First-principles data

cubic AuCaLaZn (F-43m) by SOGGA -> bulk modulus 60 GPa
trigonal Au2In2MgSr (P-3m1) by HSE06 -> bulk modulus 55 GPa